When an O atom (bonded to 1 In and 2 Ga; 2.82 Å from the defect) at interstitial H (charge +1; as a hydroxyl; nearest metals Ga at 2.3 Å, Zn at 2.6 Å, Zn at 2.7 Å, Ga at 2.9 Å and In at 3.1 Å) in amorphous InGaZnO4 of low density (5.53 g/cm³) is calculated with HSE06 on r2SCAN geometries (remark: such values missed their lab check; a learned potential made the glass), the quadrupole coupling C_Q of ¹⁷O is 3.72 MHz.